Computed values

At the DFT (PBEsol) level, Br5ClIn2Tl2 (P1, no. 1) shows a volume of 34.6 Å³/atom.

According to GFN1-xTB (tight binding), Al3As2P (P3m1, no. 156) (1.5 GPa) has a volume of 21.1 Å³/atom.

At the r2SCAN+D3(BJ) level, Tl3Ga3SeS2Te3 (P1) shows a volume of 29.5 Å³/atom.

At the DFT (PBEsol) level, the Fe-Ru-Ga compound FeRu3Ga12 (Amm2, no. 38) shows a volume of 16.9 Å³/atom.